{"formula": "Al₂NbMo₃N₂", "sg": "P3m1, no. 156", "xc": "PET-MAD-S 1.6 (machine-learned potential)", "G_VRH [GPa]": 108.7, "E_VRH [GPa]": 273.1, "elastic stiffness c11 [GPa]": 297.3, "elastic stiffness c12 [GPa]": 118.7, "elastic stiffness c13 [GPa]": 113.1, "elastic stiffness c33 [GPa]": 408.6}
{"formula": "CdGaSbSe", "sg": "R3m", "xc": "vdW-DF2", "remark": "without LO-TO splitting", "maximum zone-center phonon frequency (no LO-TO splitting) [cm⁻¹]": 188}
{"formula": "Ni₃Pt₂Mn", "sg": "Pmmm, no. 47", "case": "at a pressure of 12 GPa", "xc": "DFT (PBEsol)", "cell volume per atom [Å^3/atom]": 11.7}
{"formula": "Al₂Cr₃ZrC₂", "sg": "P3m1, no. 156", "xc": "r2SCAN meta-GGA", "ΔEf [eV per atom]": -0.16}
{"formula": "ZnCu₂SiS₂Se₂", "sg": "P1, no. 1", "xc": "PET-OMat-S (machine-learned potential)", "ΔEf [eV per atom]": -0.47}
{"formula": "NbTi₃N", "sg": "Pm-3m, no. 221", "case": "with the lattice vectors of Hf₃NbN", "xc": "HSE06 hybrid DFT", "density of electronic states g(E) within roughly 0.2 eV on either side of the Fermi level [states/eV per atom]": 0.429}
{"formula": "In₄Na₄As₃P", "sg": "P1, no. 1", "xc": "r2SCAN+SOC", "average electron effective mass [m₀]": 0.13}
{"formula": "Zr₃HfS₆Se₂", "sg": "R-3m, no. 166", "xc": "LAK", "remark": "doubtful: it includes the strain energy of another functional's geometry", "ΔEf [eV per atom]": -1.74}
{"formula": "C16H10HgN4S4", "sg": "C2", "case": "-1.6% biaxial strain in the (001) plane", "xc": "rVV10", "remark": "doubtful", "average electron effective mass [m₀]": 0.56}
{"formula": "SnHfBr6", "sg": "C2/m", "xc": "rev-vdW-DF2", "incompressibility [GPa]": 18}
{"formula": "CdSiP₂", "sg": "I-42d, no. 122", "case": "-0.75% equibiaxial strain in (001)", "xc": "DFT (PBEsol)", "cell volume per atom [Å^3/atom]": 20.8}
{"formula": "W4Se5Te3", "sg": "P3m1", "case": "+2% biaxial strain in the (0001) plane, other dimensions held", "xc": "PET-OMat-S+D3(BJ) (machine-learned potential)", "energy difference ΔE with respect to the unstrained lattice [meV per atom]": 10.72, "⟨σ∥⟩ (tension positive) [GPa]": 3.782}
{"formula": "AlB5N3Sb3", "sg": "Amm2", "xc": "HSE06 hybrid DFT", "remark": "doubtful: it includes the strain energy of another functional's geometry", "ΔEf [eV per atom]": 0.31}
{"formula": "Pd5Si2", "sg": "C2/c", "xc": "rSCAN", "remark": "doubtful: it includes the strain energy of another functional's geometry", "ΔEf [eV per atom]": -0.59}
{"formula": "ZnCsP", "sg": "P-6m2, no. 187", "xc": "r2SCAN0+SOC", "theoretical lowest direct bandgap [eV]": 2.354}
{"formula": "211 MAX phase AlNb₂C", "xc": "PET-OMat-S (machine-learned potential)", "cell volume per atom [Å^3/atom]": 14.8}